the cleavage of the Hf–O bond by H3PO4 in water for the Hf(OH)3-OHf(OH)3 cluster model of HfO2 (no added explicit waters, c(etchant) = 1 mol dm⁻³, path starting with coordination of the new group to the metal) was studied in ωB97M-V/SMD//B3LYP-D4 (remark: this method missed its lab check; in ωB97M-V/SMD it lies below a neighboring minimum, so is no barrier from that side; includes the metal's uptake of water; the metal may hold too few waters; forms with a further bridge, which can be much lower, were left out), where its Gibbs energy of the first transition state relative to the separated reactants (Hf-O forms, 25 °C) equals -21.5 kJ/mol, its Gibbs energy of the second transition state relative to the separated reactants (H transfer, 25 °C) equals -33.6 kJ/mol and its Gibbs energy of the third transition state relative to the separated reactants (H transfer, 25 °C) equals -58.5 kJ/mol. the Sn(OH)3–OGa(OH)2(H2O) model cluster of an In-, Ga-, Zn- or Sn-containing oxide (e.g. IGZO, ITO) undergoing Sn–O bond cleavage by HF2⁻ in water (microsolvated by 3 extra waters, 1 mol/L etchant, metal binds the entering ligand first) was studied in PBE0-D3(BJ)/SMD//B3LYP-D4 (remark: this method missed its lab check; includes the metal's uptake of water; the metal may hold too few waters; forms with a further bridge, which can be much lower, were left out), where its Gibbs energy of the first transition state relative to the separated reactants (Sn-F forms and H transfer, 25 °C) equals -22.2 kJ/mol and its Gibbs energy of the second transition state relative to the separated reactants (Sn-O breaks, 25 °C) equals -44.2 kJ/mol.